Simulation summary

formula & case & functional & remark & result \\
\hline
AlN(10-10), with one NH2 on each top Al and one H on each top N & surface N atom (bonded to 2 H and Al, and to Al of the adsorbate; donating 2 H bonds to N; level with the adsorbate-free surface's top heavy atom; one of 2 alike) beside the adsorbed product of the step N-AlMe(OiPr)* + N2H4 → N-Al(OiPr)(NHNH2)* + CH4 (earlier: AlMe2(OiPr) monomer binds at N-H and loses Me as CH4), coverage 1.08 per nm² & r2SCAN ΔSCF on r2SCAN+rVV10 geometries & its lab check passed, but had no case like this; the product may have lower forms & E$_B$(N 1s) (adsorbate-free surface E$_{vac}$ = 0, calibrated to one experimental line) 402.27 eV; N 1s core-level shift with respect to the substrate line 1.40 eV; N 1s initial-state shift vs. the substrate line 0.45 eV; N 1s XPS shift due to final-state effects, measured from the substrate's own peak 0.95 eV \\
bare β-Si3N4(0001) & surface N atom (bonded to H and 2 Si; 0.3 Å below the adsorbate-free surface's top heavy atom) beside reacted dicobalt hexacarbonyl tert-butylacetylene (split into C12H9Co2O6 (on N and Si) and H (on N)), coverage 0.67 per nm² & HSE06 ΔSCF on r2SCAN+rVV10 geometries & its lab check passed, but had no case like this; the surface is metastable, as it has a lower form; other products may be lower & E$_B$(N 1s) (adsorbate-free surface E$_{vac}$ = 0, calibrated to one experimental line) 404.31 eV; N 1s core-level shift with respect to the substrate line 1.65 eV \\
hydroxylated monoclinic HfO2(001), with 7.6 bridging OH per nm² & N atom (bonded to 2 H and N, and to Hf of the surface; donating an H bond to O) of intact adsorbed N2H4, coverage 0.95 per nm² & HSE06 ΔSCF on r2SCAN+rVV10 geometries & its lab check passed, but had no case like this & E$_B$(N 1s) (adsorbate-free surface E$_{vac}$ = 0, calibrated to one experimental line) 405.84 eV \\